ωB97M-V/C-PCM//B3LYP-D4 gives ring Si(OH)2O(SiH2O)2 (cluster model of strained SiO2), Si-O bond of Si(OH)2-O, hydrolysis in water assisted by NH3 (1 M etchant, 3 more waters treated explicitly, associative channel) (remark: this method missed its lab check) a ΔG of the reactant complex vs. separated reactants (25 °C) of 23.9 kJ mol⁻¹, a free energy of TS1 (Si–O formation with H transfer) relative to the isolated reactants at 25 °C of 56.4 kJ mol⁻¹, a Gibbs free energy of the intermediate (adduct) relative to the separated reactants at 25 °C of 39.2 kJ mol⁻¹, a free energy of the second transition state (Si–O bond breaking) relative to the isolated reactants at 25 °C of 53.0 kJ mol⁻¹ and a ΔG of the product complex vs. separated reactants (25 °C) of 14.7 kJ mol⁻¹.
LC-ωPBE-D3(BJ)/SMD//B3LYP-D4 predicts that aqueous Si-N scission with H2PO4⁻ as the etching species (Si(CH3)2(NH2)-NHSiH3 cluster for SiCN) (1 M etchant, 3 more waters treated explicitly, associative channel) (remark: this method missed its lab check) has a ΔG of the reactant complex vs. separated reactants (25 °C) of 0.1 kJ mol⁻¹, a Gibbs free energy of the first transition state (Si-O bond formation) relative to the separated reactants at 25 °C of 38.9 kJ mol⁻¹, a ΔG for forming the first intermediate, an adduct, from the separate reactants at 25 °C of -6.7 kJ mol⁻¹, a TS2 free energy referenced to the free reactants (H-transfer step, T = 25 °C) of 12.8 kJ mol⁻¹, a ΔG(IM2) relative to isolated reactants (adduct, T = 25 °C) of -10.5 kJ mol⁻¹ and a TS3 free energy vs. free reactants (Si-N bond rupture, 25 °C) of -0.3 kJ mol⁻¹.
DLPNO-CCSD(T)/CBS//B3LYP-D4 plus ωB97M-V/SMD solvation predicts that oxidation of the SiH3-H Si-H bond by H2O2 in F⁻-containing aqueous solution (stepwise oxidation mechanism, with 3 additional explicit waters, etchant as a preformed complex at 1 M) (remark: this method missed its lab check) has a ΔG of the reactant complex vs. separated reactants (25 °C) of 19.7 kJ mol⁻¹, a G_rel of the 1st TS (Si–O formation with 2-fold H transfer, 25 °C, separated reactants as reference) of 80.6 kJ mol⁻¹, a Gibbs free energy of the intermediate (adduct) relative to the separated reactants at 25 °C of 78.0 kJ mol⁻¹, a second transition-state free energy at 25 °C for oxygen–hydrogen bond formation with hydrogen transfer and cleavage of the Si–H and O–O bonds, referenced to infinitely separated reactants of 117.8 kJ mol⁻¹ and a ΔG of the product complex vs. separated reactants (25 °C) of -414.9 kJ mol⁻¹.
PBE0-D3(BJ)/SMD//B3LYP-D4 gives aqueous peracetic acid oxidizing the Si-Si bond of the SiGe model cluster Si(OH)3-Si(GeH3)3 (reactants plus 3 explicit H2O, etchant conc. 1 M, multistep oxidative route) (remark: this method missed its lab check) a ΔG of the reactant complex vs. separated reactants (25 °C) of 5.7 kJ mol⁻¹, a free energy of TS1 (Si–O formation with H transfer) relative to the isolated reactants at 25 °C of 72.2 kJ mol⁻¹, a ΔG for forming the first intermediate, an adduct, from the separate reactants at 25 °C of 55.5 kJ mol⁻¹, a ΔG(IM2) relative to isolated reactants (adduct, T = 25 °C) of 45.1 kJ mol⁻¹, a Gibbs energy of the third transition state relative to the separated reactants (Si-O forming, Si-Si breaking, O-O breaking and H transfer, 25 °C) of 57.8 kJ mol⁻¹ and a ΔG of the product complex vs. separated reactants (25 °C) of -486.6 kJ mol⁻¹.
ωB97M-V/SMD//B3LYP-D4 gives Ta–O bond cleavage in TaO(OH)2-OTaO(OH)2 (a cluster model of Ta2O5) by HF in aqueous solution (3 additional explicit H₂O, etchant at 1 mol L⁻¹, path starting with binding of the new group at the metal center) (remark: this method missed its lab check; includes the metal's uptake of water; the metal may hold too few waters; forms with a further bridge, which can be much lower, were left out) a ΔG of the reactant complex vs. separated reactants (25 °C) of -72.7 kJ mol⁻¹, a Gibbs free energy of the first transition state (Ta-F bond formation) relative to the separated reactants at 25 °C of -52.8 kJ mol⁻¹, a TS2 free energy referenced to the free reactants (H-transfer step, T = 25 °C) of -58.0 kJ mol⁻¹ and a ΔG‡ for Ta-O cleavage with H transfer via TS3 measured from the separated reactants at 25 °C of -69.5 kJ mol⁻¹.
r²SCAN-D4/SMD//B3LYP-D4 gives the aqueous cleavage of the In-O bond of InF2(H2O)-OIn(OH)2(H2O) (a cluster model of In2O3) by H2O2 (keeping its O-O bond) (3 further explicit waters, etchant at 1 mol/L, a path on which the metal first binds the new group) (remark: this method missed its lab check; includes the metal's uptake of water; the metal may hold too few waters; forms with a further bridge, which can be much lower, were left out) a ΔG of the reactant complex vs. separated reactants (25 °C) of -86.3 kJ mol⁻¹, a Gibbs free energy of the first transition state (In-O bond formation) relative to the separated reactants at 25 °C of -60.9 kJ mol⁻¹, a ΔG of the first intermediate (bond unbroken, new non-aqua ligand on the metal) vs. separated reactants at 25 °C of -83.1 kJ mol⁻¹, a Gibbs free energy of the second intermediate (bond intact, new non-water ligand on the metal) relative to the separated reactants at 25 °C of -82.2 kJ mol⁻¹ and a ΔG of the product complex vs. separated reactants (25 °C) of -62.6 kJ mol⁻¹.
PBE0-D3(BJ)/SMD//B3LYP-D4 predicts that the aqueous oxidation of the SiH2-Si back bond at an edge site of an H-capped Si10 cluster modelling silicon (100), by H2O2 with NH3 (stepwise oxidation mechanism, with 3 additional explicit waters, etchant as a preformed complex at 1 M) (remark: this method missed its lab check) has a ΔG of the reactant complex vs. separated reactants (25 °C) of 23.0 kJ mol⁻¹, a Gibbs free energy of the first transition state (Si-O bond formation) relative to the separated reactants at 25 °C of 57.8 kJ mol⁻¹, a Gibbs free energy of the intermediate (adduct) relative to the separated reactants at 25 °C of 47.2 kJ mol⁻¹, a ΔG‡ of TS2 for Si–O formation with Si–Si cleavage, O–O cleavage and H transfer at 25 °C, measured from the separated reactants of 75.9 kJ mol⁻¹ and a ΔG of the product complex vs. separated reactants (25 °C) of -414.5 kJ mol⁻¹.
ωB97M-V/C-PCM//B3LYP-D4 predicts that the aqueous oxidation of the Si-P bond of SiH2(OH)-PH2 (a cluster model of phosphorus-doped silicon) by H2SO5 (stepwise oxidation mechanism, with 3 additional explicit waters, etchant as a preformed complex at 1 M) (remark: this method missed its lab check) has a ΔG of the reactant complex vs. separated reactants (25 °C) of 19.7 kJ mol⁻¹, a Gibbs energy of the first transition state relative to the separated reactants (P-O forms, O-O breaks and H transfer, 25 °C) of 88.0 kJ/mol, a Gibbs energy of the first intermediate relative to the separated reactants (with the bond whole after the oxidant has split, 25 °C) of -316.7 kJ/mol, a Gibbs energy of the second intermediate relative to the separated reactants (with the bond whole after the oxidant has split, 25 °C) of -328.7 kJ/mol, a ΔG(25 °C) for separated reactants → TS3 (H transfer accompanying Si–O formation) of -320.2 kJ mol⁻¹ and a Gibbs energy of the third intermediate relative to the separated reactants (adduct after the oxidant has split, 25 °C) of -346.4 kJ/mol.
LC-ωPBE-D3(BJ)/SMD//B3LYP-D4 predicts that the aqueous-phase Si-Si bond-breaking reaction of OH⁻ with SiH2-SiH2 in cyclic SiH2(SiH2)4 (a model compound for amorphous Si) (1 M etchant, 3 more waters treated explicitly, associative channel) (remark: this method missed its lab check) has a ΔG of the reactant complex vs. separated reactants (25 °C) of 35.2 kJ mol⁻¹, a Gibbs free energy of the first transition state (Si-O bond formation) relative to the separated reactants at 25 °C of 51.6 kJ mol⁻¹, a ΔG for forming the first intermediate, an adduct, from the separate reactants at 25 °C of 33.8 kJ mol⁻¹, a Gibbs free energy of TS2 (Si–Si bond cleavage) relative to the separated reactants at 25 °C of 68.8 kJ mol⁻¹, a Gibbs free energy of the second intermediate (bond cleaved, new group on the central atom) relative to the separated reactants at 25 °C of 33.4 kJ mol⁻¹ and a Gibbs free energy of TS3 (H transfer) relative to the separated reactants at 25 °C of 41.1 kJ mol⁻¹.
ωB97M-V/C-PCM//B3LYP-D4 predicts that the aqueous oxidation of the Si-B bond of SiH2(OH)-BH3⁻ (a cluster model of boron-doped silicon) by H2O2 with F⁻ (1 mol dm⁻³ preassociated etchant, 3 further water molecules treated explicitly, oxidation in one elementary step) (remark: this method missed its lab check; continuum solvation is poor at so high a charge) has a ΔG of the reactant complex vs. separated reactants (25 °C) of 20.7 kJ mol⁻¹, a relative Gibbs energy of the TS referenced to separated reactants (Si-O forms, B-O forms, Si-B breaks, O-O breaks, H transfers, 25 °C) of 137.6 kJ mol⁻¹ and a ΔG of the product complex vs. separated reactants (25 °C) of -465.4 kJ mol⁻¹.
r²SCAN-D4/SMD//B3LYP-D4 predicts that the Si(SiH3)2(OH)-H + H2SO5 reaction (aqueous Si-H oxidation, cluster model of Si) (stepwise oxidation mechanism, with 3 additional explicit waters, etchant as a preformed complex at 1 M) (remark: this method missed its lab check) has a ΔG of the reactant complex vs. separated reactants (25 °C) of 15.6 kJ mol⁻¹, a G_rel of the 1st TS (Si–O formation with 2-fold H transfer, 25 °C, separated reactants as reference) of 64.0 kJ mol⁻¹, a Gibbs free energy of the intermediate (adduct) relative to the separated reactants at 25 °C of 36.3 kJ mol⁻¹, a free-energy barrier height of TS2 vs. free reactants (H–O made, Si–H and O–O broken, 2 H transferred), 25 °C of 76.1 kJ mol⁻¹ and a ΔG of the product complex vs. separated reactants (25 °C) of -422.1 kJ mol⁻¹.
ωB97M-V/C-PCM//B3LYP-D4 predicts that the aqueous-phase oxidation of In(OH)2(H2O)-AsH2 (a model cluster for InAs) with H2O2 at the In-As bond (non-concerted oxidation, 1 mol dm⁻³ etchant, no further explicit water molecules) (remark: this method missed its lab check; includes the metal's uptake of water; the metal may hold too few waters) has a ΔG of the reactant complex vs. separated reactants (25 °C) of -0.3 kJ mol⁻¹, a ΔG_rel of the first intermediate vs. separated reactants, oxidant dissociated, bond still intact, metal without any new group except water, 25 °C of -199.7 kJ mol⁻¹, a ΔG of INT2 relative to the separated reactants (bond intact, oxidant cleaved, no new non-water ligand on the metal, 25 °C) of -226.0 kJ mol⁻¹, a ΔG(TS3, In–O formation) vs. separated reactants at 25 °C of -218.3 kJ mol⁻¹, a Gibbs energy of the third intermediate relative to the separated reactants (with the bond whole and a new group other than water on the metal after the oxidant has split, 25 °C) of -239.5 kJ/mol and a Gibbs free energy of the fourth transition state (In-As bond cleavage) relative to the separated reactants at 25 °C of -221.6 kJ mol⁻¹.
ωB97M-V/C-PCM//B3LYP-D4 gives the SiH2(OSiH3)–OSiH3 + F⁻ reaction in water (Si–O cleavage, cluster model of HSQ) (1 M etchant, 3 more waters treated explicitly, associative channel) (remark: this method missed its lab check) a ΔG of the reactant complex vs. separated reactants (25 °C) of 33.9 kJ mol⁻¹, a Gibbs free energy of the intermediate (adduct) relative to the separated reactants at 25 °C of 19.6 kJ mol⁻¹ and a ΔG of the product complex vs. separated reactants (25 °C) of 26.8 kJ mol⁻¹.
r²SCAN-D4/SMD//B3LYP-D4 predicts that the aqueous cleavage of the Si-O bond of SiF3-OSiH3 (a cluster model of SiO2) by OH⁻ (6 further explicit waters, etchant at 1 mol/L, associative path) (remark: this method missed its lab check) has a ΔG of the reactant complex vs. separated reactants (25 °C) of 24.3 kJ mol⁻¹, a ΔG for forming the first intermediate, an adduct, from the separate reactants at 25 °C of -73.4 kJ mol⁻¹, a free energy of the second transition state (formation of the Si–O bond) relative to the isolated reactants at 25 °C of -44.4 kJ mol⁻¹, a ΔG(IM2) relative to isolated reactants (adduct, T = 25 °C) of -50.4 kJ mol⁻¹, a Gibbs free energy change for forming the third intermediate (adduct) from the isolated reactants at 25 °C of -30.8 kJ mol⁻¹ and a relative Gibbs energy of intermediate 4 (adduct, 25 °C, separated reactants taken as zero) of -33.8 kJ mol⁻¹.
ωB97M-V/SMD//B3LYP-D4 gives Si–Si bond scission by NH2O⁻ in water for the silicon model cluster SiH2F–SiH3 (1 M etchant, 3 more waters treated explicitly, associative channel) (remark: this method missed its lab check) a ΔG of the reactant complex vs. separated reactants (25 °C) of 21.5 kJ mol⁻¹, a ΔG for forming the first intermediate, an adduct, from the separate reactants at 25 °C of -25.9 kJ mol⁻¹, a free energy of the second transition state (formation of the Si–O bond) relative to the isolated reactants at 25 °C of 10.7 kJ mol⁻¹, a ΔG(IM2) relative to isolated reactants (adduct, T = 25 °C) of 0.6 kJ mol⁻¹, a ΔG_TS3 relative to the separated reactants, Si-Si cleavage, 25 °C of 8.7 kJ mol⁻¹ and a relative free energy ΔG of the bond-cleaved intermediate Int3 bearing a new group on the centre at 25 °C (separated reactants taken as zero) of -32.8 kJ mol⁻¹.
LC-ωPBE-D3(BJ)/SMD//B3LYP-D4 gives the aqueous ScF2(H2O)-NHSc(OH)2(H2O) + F⁻ reaction (Sc–N cleavage, ScN cluster model) (3 additional explicit H₂O, etchant at 1 mol L⁻¹, path starting with binding of the new group at the metal center) (remark: this method missed its lab check; includes the metal's uptake of water; the metal may hold too few waters; forms with a further bridge, which can be much lower, were left out) a ΔG of the reactant complex vs. separated reactants (25 °C) of -55.1 kJ mol⁻¹, a Gibbs free energy of the first transition state (Sc-F bond formation) relative to the separated reactants at 25 °C of -16.7 kJ mol⁻¹, a free energy at 25 °C of the intermediate with the bond unbroken and a new non-aqua ligand on the metal centre, relative to the isolated reactants of -77.6 kJ mol⁻¹, a ΔG‡ of the second TS (Sc–N scission with H transfer, 25 °C) measured from the separated reactants of -27.2 kJ mol⁻¹ and a ΔG of the product complex vs. separated reactants (25 °C) of -143.4 kJ mol⁻¹.
r²SCAN-D4/SMD//B3LYP-D4 predicts that silicon–oxygen bond rupture by HF together with a second HF in water for the Si(OSiH3)(CH3)2–OSiH3 cluster representing a low-k organosilicate (direct reaction with 1 M pre-associated etchant without forming an adduct, 3 extra explicit solvent waters) (remark: this method missed its lab check) has a ΔG of the reactant complex vs. separated reactants (25 °C) of 28.1 kJ mol⁻¹, a Gibbs energy at 25 °C of the activated complex (formation of Si–F, rupture of Si–O, 5 hydrogen transfers) taking the separated reactants as zero of 70.9 kJ mol⁻¹ and a ΔG of the product complex vs. separated reactants (25 °C) of 21.5 kJ mol⁻¹.
PBE0-D3(BJ)/SMD//B3LYP-D4 predicts that the aqueous oxidation of the Si-Si bond of Si(OH)-Si at a corner of a ten-atom cage cut from silicon and capped with H, as on a (111) face (a cluster model of silicon) by H2O2 with F⁻ (stepwise oxidation mechanism, with 3 additional explicit waters, etchant as a preformed complex at 1 M) (remark: this method missed its lab check) has a ΔG of the reactant complex vs. separated reactants (25 °C) of 4.1 kJ mol⁻¹, a Gibbs free energy of the intermediate (adduct) relative to the separated reactants at 25 °C of 57.2 kJ mol⁻¹, a ΔG‡ of TS2 for Si–O formation with Si–Si cleavage, O–O cleavage and H transfer at 25 °C, measured from the separated reactants of 63.1 kJ mol⁻¹ and a ΔG of the product complex vs. separated reactants (25 °C) of -465.5 kJ mol⁻¹.
r²SCAN-D4/SMD//B3LYP-D4 predicts that the aqueous oxidation of the Ge-Si bond of GeH2(OH)-SiH3 (a cluster model of SiGe) by H2O2 with F⁻ (3 further explicit waters, etchant at 1 mol/L, its parts already together, multistep oxidation) (remark: this method missed its lab check) has a ΔG of the reactant complex vs. separated reactants (25 °C) of 7.3 kJ mol⁻¹, a G_rel of the 1st TS (Si–O formation with 2-fold H transfer, 25 °C, separated reactants as reference) of 57.9 kJ mol⁻¹, a ΔG of the pre-cleavage intermediate measured from the separated reactants at 25 °C of 45.6 kJ mol⁻¹, a Gibbs energy of the second transition state relative to the separated reactants (Ge-O forms, Ge-Si breaks and O-O breaks, 25 °C) of 46.3 kJ/mol and a ΔG of the product complex vs. separated reactants (25 °C) of -426.6 kJ mol⁻¹.
ωB97M-V/SMD//B3LYP-D4 predicts that the Si–C cleavage reaction of SiF3-CH2Si(OH)3 (a cluster modeling SiC or SiCO) with HF in water (1 M etchant, 3 more waters treated explicitly, associative channel) (remark: this method missed its lab check) has a ΔG of the reactant complex vs. separated reactants (25 °C) of 21.9 kJ mol⁻¹, a free energy of TS1 (Si–F formation with H transfer) relative to the isolated reactants at 25 °C of 32.8 kJ mol⁻¹, a Gibbs free energy of the intermediate (adduct) relative to the separated reactants at 25 °C of 13.4 kJ mol⁻¹, a relative Gibbs free energy of transition state 2 vs. separated reactants, Si–O bond forming, Si–C bond breaking and H transfer, at 25 °C of 134.4 kJ mol⁻¹ and a ΔG of the product complex vs. separated reactants (25 °C) of -76.9 kJ mol⁻¹.
DLPNO-CCSD(T)/CBS//B3LYP-D4 plus ωB97M-V/SMD solvation predicts that the Si-N cleavage reaction in silicon nitride wet etching by aqueous OH⁻ (model cluster Si(NH2)2(OH)-NHSiH3) (1 M etchant, 2 more waters treated explicitly, associative channel) (remark: this method missed its lab check) has a ΔG of the reactant complex vs. separated reactants (25 °C) of -6.7 kJ mol⁻¹, a free energy of TS1 (Si–O formation with H transfer) relative to the isolated reactants at 25 °C of 59.7 kJ mol⁻¹, a Gibbs free energy of the intermediate (adduct) relative to the separated reactants at 25 °C of 16.0 kJ mol⁻¹, a ΔG(separated reactants → TS2) for Si–N bond cleavage with 2 transfers of H at 25 °C of 52.4 kJ mol⁻¹ and a ΔG of the product complex vs. separated reactants (25 °C) of -31.1 kJ mol⁻¹.
r²SCAN-D4/SMD//B3LYP-D4 predicts that the solution-phase hydrolysis, assisted by acetic acid, of the Si-N bond of Si(OH)3-N(SiH3)2 as a cluster model of silicon nitride (1 M etchant, 3 more waters treated explicitly, associative channel) (remark: this method missed its lab check) has a ΔG of the reactant complex vs. separated reactants (25 °C) of 6.2 kJ mol⁻¹, a Gibbs free energy of the first transition state (Si-O bond formation) relative to the separated reactants at 25 °C of 72.0 kJ mol⁻¹, a Gibbs free energy of the intermediate (adduct) relative to the separated reactants at 25 °C of 47.7 kJ mol⁻¹ and a ΔG of the product complex vs. separated reactants (25 °C) of -18.2 kJ mol⁻¹.
LC-ωPBE-D3(BJ)/SMD//B3LYP-D4 gives the water-phase oxidation of Si-H in the SiGe model cluster SiH2(GeH3)-H by peroxyacetic acid with HF (stepwise oxidation mechanism, with 3 additional explicit waters, etchant as a preformed complex at 1 M) (remark: this method missed its lab check) a ΔG of the reactant complex vs. separated reactants (25 °C) of 23.2 kJ mol⁻¹, a Gibbs free energy of the intermediate (adduct) relative to the separated reactants at 25 °C of 103.6 kJ mol⁻¹, a free energy of the second transition state (formation of the H-O bond with cleavage of the Si-H and O-O bonds) with respect to the isolated reactants at 25 °C of 158.2 kJ mol⁻¹ and a ΔG of the product complex vs. separated reactants (25 °C) of -400.1 kJ mol⁻¹.
LC-ωPBE-D3(BJ)/SMD//B3LYP-D4 predicts that the aqueous-phase hydrolysis of the Ge-Si linkage by H3O⁺ in the Ge(SiH3)3-SiH3 cluster representing SiGe (microsolvated by 3 additional H2O, c(etchant) = 1 mol/L, dissociative path) (remark: this method missed its lab check) has a ΔG of the reactant complex vs. separated reactants (25 °C) of 31.5 kJ mol⁻¹, a Gibbs energy of the first transition state relative to the separated reactants (Ge-Si breaks and 2 H transfers, 25 °C) of 216.8 kJ/mol, a G_INT − ΣG(isolated reactants) at 25 °C for the bond-broken intermediate with the vacated site unoccupied of 174.2 kJ mol⁻¹, a free energy of the second transition state (formation of the Ge–O bond) relative to the isolated reactants at 25 °C of 199.7 kJ mol⁻¹ and a ΔG of the product complex vs. separated reactants (25 °C) of 65.9 kJ mol⁻¹.
LC-ωPBE-D3(BJ)/SMD//B3LYP-D4 predicts that the aqueous cleavage of the Si-O bond of Si(OH)3-OGe(OH)3 (a cluster model of SiGe's oxide) by two HF (3 extra explicit H2O, [preassociated etchant] = 1 M, associative mechanism) (remark: this method missed its lab check) has a ΔG of the reactant complex vs. separated reactants (25 °C) of 25.3 kJ mol⁻¹, a Gibbs free energy of the first transition state (Si-F bond formation) relative to the separated reactants at 25 °C of 56.5 kJ mol⁻¹, a Gibbs free energy of the intermediate (adduct) relative to the separated reactants at 25 °C of 34.6 kJ mol⁻¹, a ΔG‡ of the second TS (Si–O scission with H transfer, 25 °C) measured from the separated reactants of 44.4 kJ mol⁻¹ and a ΔG of the product complex vs. separated reactants (25 °C) of 3.4 kJ mol⁻¹.
PBE0-D3(BJ)/SMD//B3LYP-D4 predicts that aqueous-phase Si–O bond cleavage by H2O in a Si(CH3)(OH)2-OSiH3 cluster model of low-k organosilicate glass (no additional explicit waters, 1 M etchant, associative pathway) (remark: this method missed its lab check) has a ΔG of the reactant complex vs. separated reactants (25 °C) of 5.1 kJ mol⁻¹, a Gibbs free energy of the first transition state (Si-O bond formation) relative to the separated reactants at 25 °C of 123.7 kJ mol⁻¹, a Gibbs free energy of the intermediate (adduct) relative to the separated reactants at 25 °C of 117.7 kJ mol⁻¹, a ΔG‡ of the second TS (Si–O scission with H transfer, 25 °C) measured from the separated reactants of 148.3 kJ mol⁻¹ and a ΔG of the product complex vs. separated reactants (25 °C) of 26.3 kJ mol⁻¹.
r²SCAN-D4/SMD//B3LYP-D4 gives the aqueous cleavage of the Si-O bond of Si(OH)2-O in the ring Si(OH)2O(SiH2O)2 (a cluster model of strained SiO2) by HO2⁻ (keeping its O-O bond) (1 M etchant, 3 more waters treated explicitly, associative channel) (remark: this method missed its lab check) a ΔG of the reactant complex vs. separated reactants (25 °C) of -27.1 kJ mol⁻¹, a Gibbs free energy of the first transition state (Si-O bond formation) relative to the separated reactants at 25 °C of 18.0 kJ mol⁻¹, a Gibbs free energy of the intermediate (adduct) relative to the separated reactants at 25 °C of -5.3 kJ mol⁻¹, a free energy of the second transition state (Si–O bond breaking) relative to the isolated reactants at 25 °C of 26.7 kJ mol⁻¹ and a ΔG of the product complex vs. separated reactants (25 °C) of -22.2 kJ mol⁻¹.
PBE0-D3(BJ)/SMD//B3LYP-D4 gives aqueous Si-N scission with H2PO4⁻ as the etching species (Si(CH2SiH3)(OH)2-NHSiH3 cluster for SiCN) (1 M etchant, 3 more waters treated explicitly, associative channel) (remark: this method missed its lab check) a ΔG of the reactant complex vs. separated reactants (25 °C) of 8.1 kJ mol⁻¹, a Gibbs free energy of the first transition state (Si-O bond formation) relative to the separated reactants at 25 °C of 58.5 kJ mol⁻¹, a Gibbs free energy of the intermediate (adduct) relative to the separated reactants at 25 °C of 9.5 kJ mol⁻¹ and a ΔG of the product complex vs. separated reactants (25 °C) of -34.9 kJ mol⁻¹.
LC-ωPBE-D3(BJ)/SMD//B3LYP-D4 gives Si–Si bond scission by HF2⁻ in water for the silicon model cluster SiH(SiH3)2–SiH3 (1 M etchant, 2 more waters treated explicitly, associative channel) (remark: this method missed its lab check) a ΔG of the reactant complex vs. separated reactants (25 °C) of 30.3 kJ mol⁻¹, a Gibbs free energy of the first transition state (Si-F bond formation) relative to the separated reactants at 25 °C of 78.3 kJ mol⁻¹, a ΔG for forming the first intermediate, an adduct, from the separate reactants at 25 °C of 75.8 kJ mol⁻¹, a Gibbs free energy of TS2 (Si–Si bond cleavage) relative to the separated reactants at 25 °C of 120.7 kJ mol⁻¹, a Gibbs free energy of the second intermediate (bond cleaved, new group on the central atom) relative to the separated reactants at 25 °C of 119.0 kJ mol⁻¹ and a Gibbs free energy of TS3 (H transfer) relative to the separated reactants at 25 °C of 118.4 kJ mol⁻¹.
LC-ωPBE-D3(BJ)/SMD//B3LYP-D4 predicts that aqueous Ge-Si scission with NH2O⁻ as the etching species (Ge(OH)3-SiH3 cluster for SiGe) (1 M etchant, 3 more waters treated explicitly, associative channel) (remark: this method missed its lab check) has a ΔG of the reactant complex vs. separated reactants (25 °C) of -12.9 kJ mol⁻¹, a Gibbs free energy of the first transition state (Ge-O bond formation) relative to the separated reactants at 25 °C of 0.4 kJ mol⁻¹, a ΔG for forming the first intermediate, an adduct, from the separate reactants at 25 °C of 1.9 kJ mol⁻¹, a free energy of the second transition state (Ge–Si bond breaking) relative to the isolated reactants at 25 °C of 103.8 kJ mol⁻¹, a Gibbs free energy of the second intermediate (bond cleaved, new group on the central atom) relative to the separated reactants at 25 °C of 92.4 kJ mol⁻¹ and a Gibbs free energy of TS3 (H transfer) relative to the separated reactants at 25 °C of 91.2 kJ mol⁻¹.
r²SCAN-D4/SMD//B3LYP-D4 gives Si–Si bond oxidation by ClO⁻ in water at a Si(OH)2-Si edge site of the H-capped Si10 cage cluster modeling Si(100) (extra explicit H2O: 3, etchant: 1 mol/L, mechanism: one-step oxidation) (remark: this method missed its lab check) a ΔG of the reactant complex vs. separated reactants (25 °C) of 4.4 kJ mol⁻¹, a Gibbs energy of the transition state relative to the separated reactants (2 Si-O bonds form, Si-Si breaks and O-Cl breaks, 25 °C) of 27.9 kJ/mol and a ΔG of the product complex vs. separated reactants (25 °C) of -479.6 kJ mol⁻¹.
ωB97M-V/C-PCM//B3LYP-D4 gives the aqueous oxidation of the Ge-Ge bond of Ge(GeH3)2(OH)-GeH3 (a cluster model of germanium) by H2O2 with NH3 (3 further explicit waters, etchant at 1 mol/L, its parts already together, multistep oxidation) (remark: this method missed its lab check) a ΔG of the reactant complex vs. separated reactants (25 °C) of 31.6 kJ mol⁻¹, a Gibbs free energy of the intermediate (adduct) relative to the separated reactants at 25 °C of 45.3 kJ mol⁻¹, a ΔG‡ of TS2 for Ge–O formation with Ge–Ge cleavage, O–O cleavage and H transfer at 25 °C, measured from the separated reactants of 110.6 kJ mol⁻¹ and a ΔG of the product complex vs. separated reactants (25 °C) of -331.0 kJ mol⁻¹.